Simulation summary

the reaction TiCl4* + H* → TiCl3* + HCl* on Si-terminated C54-TiSi2(111) precovered with 17.6 H per nm² (slab area 1.36 × 10⁻¹⁴ cm² per cell) was studied in rev-vdW-DF2 (remark: this method missed its lab check on clean surfaces' barriers; the layer has a lower arrangement that the search missed; the barrier may be too high, as the path starts above the reactants' lowest state; the surface itself rearranges; the layer rearranges into a higher form than its reference, and a lower one may exist; the search may have missed a lower arrangement of the layer; may include a further rebuilding of the surface; it binds differently on the clean surface), where its transition-state energy relative to that on the clean surface, both referenced to the gas phase equals 1.04 eV.